Within r2SCAN-D4//ωB97X-D3(BJ), the gas-phase protolysis Ru(C2H5)Cp(CO)2 + HCOOH → Ru(HCOO)Cp(CO)2 + C2H6 (remark: the same calculation in ωB97M-V missed its lab check on transition metals' reaction enthalpies) is found to have a 298 K reaction enthalpy of -53.9 kJ mol⁻¹.
Within CCSD(T)//PBE0-D3(BJ), the gas-phase reaction CrO2Cl2 + H2O → CrO2Cl(OH) + HCl (remark: not checked against measurements; the program warned about an electronic state) is found to have a ΔH_298K for the reaction of 16.8 kJ mol⁻¹.
the gas-phase oxidative addition Ru(CH3)Cp(CO) + NH3 → RuH(CH3)(NH2)Cp(CO) was studied in ωB97M-V//ωB97X-D3(BJ) (remark: this method missed its lab check on transition metals' reaction enthalpies; a species has a lower, rearranged form), where its 298 K reaction enthalpy equals 20.6 kJ mol⁻¹, its Gibbs free energy change for the reaction at 100 °C and 1 bar equals 81.4 kJ mol⁻¹, its Gibbs free energy change for the reaction at 200 °C and 1 bar equals 97.5 kJ mol⁻¹, its Gibbs free energy change for the reaction at 300 °C and 1 bar equals 113.4 kJ mol⁻¹ and its Gibbs free energy change for the reaction at 400 °C and 1 bar equals 129.1 kJ mol⁻¹.
Within ωB97M(2)//PBE0-D3(BJ), the gas-phase reaction TaCl4(NHtBu) → TaCl4(NH2) + Me2C=CH2 (remark: not checked against measurements) is found to have a ΔH_298K for the reaction of 69.3 kJ mol⁻¹.
Within PBE0-D3(BJ)//ωB97X-D3(BJ), the homogeneous gas reaction in which MoO2Br2 and AlI3 swap ligands to yield MoO2BrI and AlBrI2 (remark: not checked against measurements) is found to have a 298 K reaction enthalpy of -4.5 kJ mol⁻¹.
Within ωB97M-V//PBE0-D3(BJ), the gas-phase reaction SiCl3(NEt2) → SiHCl3 + EtN=CHMe (remark: not checked against measurements) is found to have a ΔH_298K for the reaction of 151.6 kJ mol⁻¹, a ΔG (298 K, 1 bar) of 98 kJ mol⁻¹, a ΔG (500 K, 1 bar) of 60 kJ mol⁻¹ and a ΔG (700 K, 1 bar) of 21 kJ mol⁻¹.
Within ωB97M-V//PBE0-D3(BJ), the gas-phase reaction Zr(NiPr2)(OMe)3 → ZrH(OMe)3 + iPrN=CMe2 (remark: not checked against measurements) is found to have a ΔH_298K for the reaction of 163.2 kJ mol⁻¹, a ΔG (298 K, 1 bar) of 110 kJ mol⁻¹, a ΔG (500 K, 1 bar) of 71 kJ mol⁻¹ and a ΔG (700 K, 1 bar) of 31 kJ mol⁻¹.
the gas-phase reaction cyclo[CH(CH2CH3)CH2CH2CH2CH2] → cyclo[C(CH2CH3)CH2CH2CH2CH] + H2 was studied in optB88-vdW//PBE0-D3(BJ) (remark: not checked against measurements), where its ΔH_298K of reaction equals 89.1 kJ mol⁻¹.
the gas-phase reaction AlH2I → AlI + H2 was studied in r2SCAN+rVV10//PBE0-D3(BJ) (remark: not checked against measurements), where its ΔH_298K of reaction equals 79.1 kJ mol⁻¹.
Within PBE0-D3(BJ), the gas-phase reaction IrBr3 + H2 → IrHBr2 + HBr (remark: not checked against measurements; a ground state's spin is unsure) is found to have a ΔH_298K for the reaction of -2.0 kJ mol⁻¹ and a reaction entropy at 298 K and 1 bar of 27 J/(mol K).
the gas-phase protolysis IrF6 + HCl → IrClF5 + HF was studied in r2SCAN-D4//ωB97X-D3(BJ) (remark: the same calculation in ωB97M-V missed its lab check on transition metals' reaction enthalpies; strong spin-orbit coupling is left out), where its 298 K reaction enthalpy equals -30.8 kJ mol⁻¹.
the gas-phase reaction Hf(vinyl)Cl3 → HfHCl3 + C2H2 was studied in r2SCAN-D4//PBE0-D3(BJ) (remark: not checked against measurements), where its ΔH_298K for the reaction equals 207.5 kJ mol⁻¹.
Within optB88-vdW//PBE0-D3(BJ), the gas-phase reaction (CH3)2NNH2 → N(CH3)2 + NH2 (remark: not checked against measurements) is found to have a ΔH_298K of reaction of 250.6 kJ mol⁻¹.
the gas-phase reaction WOF4 → WOF3 + F was studied in r2SCAN+rVV10//PBE0-D3(BJ), where its ΔH_298K of reaction equals 556.4 kJ mol⁻¹.
the reaction of IrCl(CO)3 with HCOOH to form Ir(HCOO)(CO)3 and HCl in the gas phase was studied in PBE0-D3(BJ)//ωB97X-D3(BJ) (remark: the same calculation in ωB97M-V missed its lab check on transition metals' reaction enthalpies), where its 298 K reaction enthalpy equals 45.0 kJ mol⁻¹.
gas-phase silyl group transfer between SiH2Cl2 and Si2H6 producing SiH3SiHCl2 and SiH4 was studied in r2SCAN-D4//ωB97X-D3(BJ) (remark: not checked against measurements), where its 298 K reaction enthalpy equals 1.0 kJ mol⁻¹.